First-principles data

| formula | symmetry | method | remark | alloy formation enthalpy from the R3m parent compounds GeSb₂Te₄ and GeBi₂Te₄ [meV/atom] |
|---|---|---|---|---|
| GeBiSbTe₄ | Cm, monoclinic | DFT-LDA | doubtful: it includes the strain energy of another functional's geometry | 0.859 |